TASK predicts that CoRu2Pd (P4/mmm) has a calculated E$_g$ of 0.00 eV.
HSE06+D3(BJ) gives triclinic C$_{14}$H$_{14}$N$_4$O$_6$ (P$\bar{1}$, no. 2) (at a pressure of 1.5 GPa) a calculated E$_g$ of 3.46 eV.
r²SCAN predicts that orthorhombic W$_2$Mo$_2$CrC$_5$ (Amm2, no. 38) ((001) plane strained biaxially by -3%) has a calculated E$_g$ of 0.00 eV.
GGA-PBEsol predicts that trigonal ordered Al$_{0.5}$Ga$_{0.5}$N (P3m1, no. 156) (uniaxial strain ε = +2.4% along [11$\bar{2}$0]) has a calculated E$_g$ of 2.26 eV.